DFT results

PBEsol predicts that Ba2LaO6Ru (space group R-3) (under uniaxial strain of +3% in the [0001] direction, other dimensions fixed) (remark: doubtful: two programs disagree under PBEsol) has an E$_{strain}$ of 6.570 meV/atom.

HSE06 gives MnIrO4 (space group P2/m) (-2% biaxial strain in the (100) plane) (remark: doubtful) a maximum spin magnetic moment on a single atom of 3.095 μB.